Computed values

r2SCAN+rVV10 run on HfTe₅ (hafnium pentatelluride) in Cmcm, no. 63, isolated P solute atom (remark: it replaces Te) finished: ΔH_soln (at solute saturation) = 0.66 eV, solute relaxation volume = -13.5 Å³ per solute atom